Formula  Symmetry  System  Functional  Remark  Isotropic ¹¹⁵In hyperfine coupling a [MHz]  Axial ¹¹⁵In hyperfine coupling b (A∥ = a + 2b) [MHz]
zinc-blende InP  F-43m  Mn on In's site, charge -1, spin 5/2, about Td symmetry, nucleus: In with 4 P at 2.55 to 2.56 Å, 8.35 Å from the atom with the most spin, mean of 12 alike  PBEsol on HSE06 geometries  the isotropic part lacks core polarization  3.33  0.14
bixbyite indium sesquioxide  Ia-3  Rh(In) center, charge +1, spin 1/2, on the In site with 6 O at a mean 2.18 Å, about Ci symmetry, nucleus: In with 6 O at 2.11 to 2.29 Å, 3.34 Å from the atom with the most spin, mean of 2 alike  DD-PBE0 on HSE06 geometries  the isotropic part lacks core polarization  77.3  6.62
m-hafnium dioxide  -  (F(O)–In(Hf)) defect complex, charge -1, spin 1/2, on the O site with 3 Hf at a mean 2.08 Å, about C1 symmetry, nucleus: In with 6 O at 2.16 to 2.41 Å and 1 F at 2.28 Å, part of the defect and with the most spin  HSE06  this charge is never the stable one; the isotropic part lacks core polarization  12963  12.5